Simulation summary

1. AlVLi₂O₄(100) (Pmmn, no. 59), slab thickness = 6.1 Å: r²SCAN+D3(BJ)-ATM highest spin magnetic moment among all atomic sites 1.441 μ_B